Calculated properties

Q: What does r2SCAN give for cubic IrRhIn2 in Fm-3m, cubic?
A: The V/N is 16.6 Å³ per atom.